DFT results

VASP (PBE) run on type-A CoSi2/Si interface with 1/3 ML of B in plane 2 and a doping concentration of 2 × 10²⁰ cm⁻³ finished: E_F depth into the slab bands = 0.00 eV, log10 of the n-type contact resistance-area product = -8.78 Ω cm², log10 of the p-type specific contact resistivity = -8.76 Ω cm²